compound & space group & system & theory & theoretical smallest direct gap [eV] & experimental value \\
\hline
rock-salt BaSe & Fm-3m & at 6 GPa & LDA & 1.586 & BaSe (NaCl structure, Fm-3m) at ambient pressure: smallest direct gap = 3.66 eV (2 K, at X) \\
ordered ZnS0.5Te0.5 & R3m, #160 & - & PBE+U & 0.461 & - \\